Calculated properties

With r2SCAN+rVV10, we obtain for triclinic PdLa7Cl12 in P-1, #2 an energy above the convex hull of 75 meV atom⁻¹, a crystal binding energy relative to isolated atoms of 4.81 eV/atom and a calculated density of 4.22 g/cc.